Calculated properties

We ran DD-PBE0 on HSE06 geometries on chromium replacing zirconium in m-zirconia (charge 0, spin 1, about C1 symmetry, nucleus: Cr with 6 O at 1.79 to 2.33 Å, part of the defect and with the most spin) (remark: not checked against measurements) and found that its ⁵³Cr quadrupolar coupling constant CQ is 20.2 MHz.

When a phosphorus–gallium defect pair (P_Si–Ga_Si) in α-quartz silica (charge +1, spin 1/2, about C1 symmetry, nucleus: O with 1 Si at 1.60 Å and 1 Ga at 1.75 Å, 2.92 Å from the atom with the most spin) is calculated with PBEsol on HSE06 geometries (remark: HSE06, which gave the structure, may spread the hole too far), the ¹⁷O hyperfine coupling (Axx + Ayy + Azz)/3 is -2.13 MHz, the ¹⁷O dipolar hyperfine coupling T (A∥ = a_iso + 2T) is -18.7 MHz, the ¹⁷O NQCC is -5.15 MHz and the integrated spin magnetization in the atom's Voronoi volume is 0.120 electrons.